Simulation summary

K4CdBi2 in R-3m was studied in PET-OMAD-S (machine-learned potential), where its volume equals 45.7 Å^3/atom. LiHfRhGe in F-43m was studied in r²SCAN, where its conduction-band effective mass equals 0.59 m_0. Within GAM, Ti3NbPdPt in I4/mmm (remark: doubtful: the cell and its end members may not have kept one structure) is found to have a Ti3NbPd2–Ti3NbPt2 mixing energy (P4/mmm endmembers as reference) of -10.51 meV atom⁻¹. Nb2InB2 in Cmmm was studied in r²SCAN-L, where its heat of formation equals -0.40 eV/atom.